formula, space group, case, functional, remark, result
Al4 As3 Ga1 Sb2, I-4m2, "neutral antisite Sb on the Al sublattice (Sb_Al) (site 2 of 2), 30-atom supercell", HSE06 hybrid DFT, -, average nearest-neighbor outward relaxation at the defect site 0.251 Å; largest displacement of a host atom 0.347 Å
Cl4 Cs1 Fe1, Pnma, "neutral Fe monovacancy (V_Fe), 24-atom supercell", r2SCAN meta-GGA, -, average nearest-neighbor outward relaxation at the defect site -0.029 Å; largest displacement of a host atom 1.326 Å
Cs2CoS2F, P-3m1, "neutral S vacancy, 24-atom cell", r2SCAN meta-GGA, -, average nearest-neighbor outward relaxation at the defect site 0.205 Å; largest displacement of a host atom 0.216 Å
TiRuO3, R-3, "neutral O vacancy, 40-atom cell", r2SCAN meta-GGA, -, average nearest-neighbor outward relaxation at the defect site -0.033 Å; largest displacement of a host atom 0.193 Å
Cu1 Hf1 Mo1 Ti1, P4mm, "neutral antisite Mo on the Hf sublattice (Mo_Hf), 32-atom supercell", r2SCAN meta-GGA, doubtful: a label or description may not fit the structure that was computed, average nearest-neighbor outward relaxation at the defect site -0.051 Å
Hf1 O4 Zn2, Imma, "neutral Zn monovacancy (V_Zn) (4-fold site), 28-atom supercell", r2SCAN meta-GGA, -, average nearest-neighbor outward relaxation at the defect site 0.160 Å; largest displacement of a host atom 0.250 Å
Ag1 Cu1 La1 Zn3, P-6m2, "neutral Zn monovacancy (V_Zn), 36-atom supercell", r2SCAN meta-GGA, -, average nearest-neighbor outward relaxation at the defect site -0.020 Å; largest displacement of a host atom 0.099 Å
Mg1 Pb4 Se5, C2/m, "neutral antisite Se on the Pb sublattice (Se_Pb) (site 1 of 2), 30-atom supercell", HSE06 hybrid DFT, -, average nearest-neighbor outward relaxation at the defect site -0.012 Å; largest displacement of a host atom 0.412 Å